Simulation summary

* V3Cu2 [I4/mmm], at a pressure of 3 GPa: DFT (PBEsol) density of electronic states g(E) within roughly 0.2 eV on either side of the Fermi level 0.721 states/eV per atom
* Cu2GeSSe2 [Cmc2_1], (010) biaxial strain, ε = +2.4%: DFT (PBEsol) mean atomic volume 20.6 Å3/atom
* Ta6CN2 [P-31m]: DFT-LDA ΔEf -1.01 eV/atom
* Mg4ZnAl [I422]: DFT (PBEsol) mean atomic volume 20.2 Å3/atom
* CrPdNi4 [F-43m]: HSE06 hybrid DFT (remark: not the ground state) ΔEf 0.02 eV/atom
* Nb2RuNiSn2 [I-42d]: r2SCAN meta-GGA lowest zone-centre optic mode frequency (negative when imaginary) 93.78 cm-1
* CdHgZn2Se4 [Cm], +1% uniaxial strain along [100]: Stillinger-Weber (force field) elastic strain energy 0.599 meV atom⁻¹, stress along the uniaxial loading direction (positive for tension) 0.766 GPa
* Mg3Pd3Zn2 [Immm]: rev-vdW-DF2 density of electronic states g(E) within roughly 0.4 eV on either side of the Fermi level 0.266 states/eV per atom